Computed values

Compound & Case & Theory & Remark & Segregation energy at the most stable site, relative to a substitutional site in bulk CoSi (negative = favorable segregation) [eV] \\
\hline
Cu substituting for Co at the coincidence interface of B20 CoSi(001) with Ti-terminated TiN(111) & one solute atom per 1.15 nm², with TiN strained 1.5% and -2.4% to fit a 6:15 surface-cell match at 0° rotation & RPBE & not checked against measurements; an idealized interface, with no sites tried inside the TiN; the interface was relaxed in a higher electronic state & -0.63 \\